Computed values

Q: What does optB88-vdW//rev-vdW-DF2 give for Al(CH3CH(CH2)CH3)2 adsorbed on Al/Rh-terminated RhAl(110) (remark: the same calculation in rev-vdW-DF2 missed its lab check)?
A: The energy of formation from Al(s), CH<sub>4</sub>(g) and H<sub>2</sub>(g) is 2.88 eV.

Task: estimate the optB88-vdW//rev-vdW-DF2 result for c-C(CH<sub>2</sub>CH<sub>3</sub>)CH<sub>2</sub>CHCHCHCH/Ru(0001) (remark: the same calculation in rev-vdW-DF2 missed its lab check).
Answer: ΔE<sub>form</sub> (ref. CH<sub>4</sub>(g) and H<sub>2</sub>(g)) 5.07 eV